At the rVV10 level, SiTe (P-3m1, No. 164) shows a DOS near EF (about ±0.4 eV) of 0.228 states/eV per atom.
At the r2SCAN+D4 level, a neutral indium monovacancy (V_In) (site 1 of 3) in In3AlAs2Sb2 (P1, No. 1) (32-atom host supercell, chemical potentials taken from the elemental phases) (remark: doubtful) shows a defect formation energy of 2.77 eV.
According to DFT-PBEsol, a cadmium-on-magnesium substitution (Cd_Mg) (next to 3 Ca, 1 Mg and 12 Zn) in CaMg3Zn8 (Cm, No. 8) (1 out of 9) has a DOS near EF (about ±0.4 eV) of 0.305 states/eV per atom.
According to DFT (r2SCAN), In3Ga2AlN6 (P2, No. 3) has a unit-cell parameter a of 4.768 Å, a b lattice parameter of 4.736 Å and a lattice constant c of 7.393 Å.
At the DFT (LDA) level, KHBr2 (I4/mcm) shows a calculated band gap Eg of 4.05 eV.
According to DFT (r2SCAN), an ultrathin sheet of VSe2 has a largest atomic spin magnetic moment of 1.125 Bohr magnetons.
At the BLYP level, NbPd(1 1 0) (P4/mmm, No. 123) (7.9 Å thick film) (remark: doubtful: it includes the strain energy of another functional's geometry) shows a surface energy σ of 1.54 J m-2.
According to DFT-PBEsol, a lead-on-sodium substitution (Pb_Na) in double perovskite NaMgLaWO6 (C2/m, No. 12) (1 out of 4) (remark: doubtful: the moment doesn't fit the electron count, so bands are partly filled on this k-mesh) has a total magnetic moment per cell of 0.777 Bohr magnetons and a largest atomic spin magnetic moment of 0.097 Bohr magnetons.
At the DFT (r2SCAN) level, an aluminum-on-platinum substitution (Al_Pt) in L12 PtNi3 (Pm-3m, No. 221) (1 out of 8) shows a substitutional energy of -1.10 eV.
According to DFT (r2SCAN), Hf3ZnO (Cmcm) has a DOS near EF (about ±0.4 eV) of 0.543 states/eV per atom.
According to hybrid DFT (HSE06), Mg5In4Al (P4/mmm, No. 123) has a calculated band gap Eg of 0.00 eV.
At the DFT-PBEsol level, Ga3Al5As4Sb4 (P1, No. 1) shows a unit-cell parameter a of 4.193 Å, a b lattice parameter of 9.349 Å and a lattice constant c of 11.08 Å.
According to hybrid DFT (HSE06), NdTlMo2O8 (P4/nnc) has a calculated highest occupied to lowest unoccupied eigenvalue gap of 4.575 eV and a largest atomic spin magnetic moment of 2.821 Bohr magnetons.
At the DFT-PBEsol level, GaAl3N2P2 (Cm, No. 8) shows a modulus of rigidity (Hill average) of 58.73 GPa, a VRH-averaged elastic modulus E of 151.0 GPa, a ν_VRH of 0.286, an empirically estimated Vickers hardness of 8.868 GPa, a polycrystalline longitudinal elastic wave velocity vl of 7.665 km s⁻¹ and a transverse elastic wave velocity in the polycrystal of 4.197 km s⁻¹.
At the optB88-vdW level, an antimony-on-tantalum substitution (Sb_Ta) (next to 13 Ta and 1 Te) in a sheet of Ta5Te2 (1 out of 20) (remark: doubtful) shows an electron work function of 4.18 eV.
According to TASK, MgCuP(1 1 0) (F-43m, No. 216) (4.1 Å thick film) has a calculated band gap Eg of 1.54 eV.